Calculated properties

Task: estimate the r²SCAN result for interstitial F in amorphous InGaZnO4 of low density (5.24 g/cm³) (charge -1, as a fluoride ion, with F bonded to Ga at 1.96 Å, In at 2.38 Å, In at 2.54 Å) (remark: a learned potential made the glass).
Answer: highest harmonic wavenumber of the defect's atoms, with the host held 385 cm-1 and Bader charge of that F -0.81 e